DFT results

ikunolite (Bi4S3) | r2SCAN+rVV10 | formation energy -0.28 eV/atom